Calculated properties

Compound, Space group, Functional, Mean interatomic distance between lanthanum and its 4 nearest neighbouring atoms [Å], Mean interatomic distance between yttrium and its 4 nearest neighbouring atoms [Å]
ordered LaYTe₀.₅Se₁.₅At₂, "Cm, No. 8", r2SCAN+D3(BJ), 3.005, 2.907
La₃YO₈, "Cm, No. 8", HSE, 2.361, 2.266